Calculated properties

With PBEsol, we obtain for RuNiSi2 (space group #123) a heat of formation of -0.52 eV/atom.

Calculations on Lu2Mn3Sb3O14 (space group #12) with PBE+U yield a heat of formation of -2.46 eV/atom.